{"formula": "Hf8Ni4N(0 0 1) surface", "sg": "Imma", "case": "without spin polarization", "xc": "r²SCAN", "surface energy [J/m2]": 2.27}
{"formula": "Fe5Pt", "sg": "Cmmm", "case": "(011) surface", "xc": "r²SCAN", "surface energy [J/m2]": 2.51}
{"formula": "Al2SnCl8", "sg": "C2/c", "case": "(110) surface", "xc": "r2SCAN+rVV10", "remark": "perhaps lowered by a distortion", "surface energy [J/m2]": 0.14}
{"formula": "SrRhGe2(0 0 1) surface", "sg": "Cmcm", "xc": "r²SCAN", "surface energy [J/m2]": 0.90}
{"formula": "MgHgSi2P4", "sg": "I-4", "case": "(110) surface", "xc": "r2SCAN+rVV10", "surface energy [J/m2]": 0.95}
{"formula": "MnRh3(1 1 0) surface", "sg": "Pm-3m", "xc": "r²SCAN", "surface energy [J/m2]": 2.33}
{"formula": "ordered InSb0.5P0.5(1 0 2) surface", "sg": "I-42d", "xc": "r²SCAN", "surface energy [J/m2]": 0.55}
{"formula": "Ca2Pd2Bi(1 1 0) surface", "sg": "Fdd2", "xc": "r²SCAN", "surface energy [J/m2]": 0.71}
{"formula": "Hg4In5Te(1 0 -2) surface", "sg": "C2/m", "xc": "r2SCAN+rVV10", "surface energy [J/m2]": 0.45}
{"formula": "ZnTiNb2O8(0 1 0) surface", "sg": "P2", "xc": "r²SCAN", "remark": "may be polar", "surface energy [J/m2]": 1.24}
{"formula": "Ca3GdTe4(01-15) surface", "sg": "R-3m", "xc": "r²SCAN", "surface energy [J/m2]": 0.53}
{"formula": "Nb3Mo(2 1 1) surface", "sg": "Fm-3m", "xc": "r²SCAN", "surface energy [J/m2]": 2.72}
{"formula": "MnGaAl2(3 1 4) surface", "sg": "P42/mnm", "xc": "r²SCAN", "surface energy [J/m2]": 1.45}
{"formula": "RbH2I3O9(-1 1 1) surface", "sg": "P1", "xc": "r2SCAN+rVV10", "surface energy [J/m2]": 0.36}
{"formula": "L21 ScNi2Ga(2 1 0) surface", "case": "without spin polarization", "xc": "r²SCAN", "surface energy [J/m2]": 1.86}
{"formula": "La3TiO", "sg": "Pm-3m", "case": "(100) surface", "xc": "r2SCAN+rVV10", "surface energy [J/m2]": 1.04}
{"formula": "PbSiO4", "sg": "I-4", "case": "(121) surface", "xc": "r²SCAN", "remark": "may be polar", "surface energy [J/m2]": 0.61}
{"formula": "Sb5Se5S2(1 0 -1) surface", "sg": "C2/m", "xc": "r2SCAN+rVV10", "surface energy [J/m2]": 0.22}
{"formula": "RuTeSe", "sg": "P213", "case": "(210) surface", "xc": "r2SCAN+rVV10", "surface energy [J/m2]": 1.50}
{"formula": "harmunite (CaFe2O4)", "case": "(1 1 1) surface", "xc": "r²SCAN", "remark": "perhaps lowered by a distortion", "surface energy [J/m2]": 1.12}
{"formula": "Y4Zr3O12(2 0 -1) surface", "sg": "P-1", "xc": "r2SCAN+rVV10", "surface energy [J/m2]": 1.38}
{"formula": "BiScTe3(0 0 1) surface", "sg": "P2/m", "xc": "r2SCAN+rVV10", "surface energy [J/m2]": 0.14}
{"formula": "Ho2Ni2Cd3(0 6 1) surface", "sg": "Cmmm", "case": "without spin polarization", "xc": "r²SCAN", "surface energy [J/m2]": 1.08}
{"formula": "KLiS(0 0 1) surface", "sg": "P4/nmm", "xc": "r²SCAN", "surface energy [J/m2]": 0.19}
{"formula": "Ti3N2(11-23) surface", "sg": "R-3c", "xc": "r²SCAN", "surface energy [J/m2]": 2.24}
{"formula": "Ba2MgGe2O7(1 0 2) surface", "sg": "P-421m", "xc": "r²SCAN", "surface energy [J/m2]": 0.96}
{"formula": "TiW3(3 3 1) surface", "sg": "Fm-3m", "xc": "r²SCAN", "surface energy [J/m2]": 3.25}
{"formula": "ZrMnSi2(1 1 2) surface", "sg": "Immm", "xc": "r²SCAN", "surface energy [J/m2]": 2.01}
{"formula": "Ti6In2O(1 1 0) surface", "sg": "C2/m", "xc": "r²SCAN", "surface energy [J/m2]": 1.70}
{"formula": "TiW8(3 1 0) surface", "sg": "I4/mmm", "xc": "r²SCAN", "surface energy [J/m2]": 3.96}
{"formula": "CuS2Br6(1 0 0) surface", "sg": "P-1", "xc": "r2SCAN+rVV10", "surface energy [J/m2]": 0.17}
{"formula": "Li3Sn4Se8(02-21) surface", "sg": "R-3m", "xc": "r2SCAN+rVV10", "surface energy [J/m2]": 0.44}